DFT results

Q: What does DFT-r2SCAN give for a substitutional fluorine impurity (F_O) in an amorphous oxide of Ga and Zn in the atomic ratio 1:5 (O site with Ga–O = 1.87 Å and Zn–O = 2.02, 2.03, 2.12 Å before defect formation, E_F = E_CBM, chemical potentials from ½F₂ and ½O₂) (remark: a learned potential made the glass; not checked against measurements; one site in one model; includes a lasting rearrangement of the glass)?
A: The formation energy (charge +1) is -1.25 eV.

Q: What does RPBE//rev-vdW-DF2 give for Ir(CH2CHCHCH)Cp adsorbed on Ir(100) (remark: the same calculation in rev-vdW-DF2 missed its lab check)?
A: The formation energy (against Ir(s), CH4(g) and H2(g)) is 9.73 eV.

Q: What does DFT-HSE06 give for interstitial H near the Si₃N₄/Si(111) interface (0.1 Å into amorphous Si₃N₄ from interface 2, bonded to 1 N at charge +1 and to 1 Si at charge -1, E_F at the Si VBM, H₂ molecule reference) (remark: one site in one model; not checked against measurements)?
A: The formation energy (charge +1) is 0.01 eV, the formation energy (charge 0) is 0.63 eV and the formation energy (charge -1) is 1.30 eV.

Q: What does DFT-HSE06 give for Ti on Hf's site near the interface of monoclinic HfO2(001) on amorphous SiO2 (0.8 Å into the monoclinic HfO2 from interface 2, at a site bonded to 7 O, Fermi level at the VBM of monoclinic HfO2, against hcp Ti and hcp Hf) (remark: one site in one model; a hybrid's energy for a metal is a doubtful reference; not checked against measurements)?
A: The formation energy (charge 0) is 1.26 eV and the formation energy (charge -1) is 5.82 eV.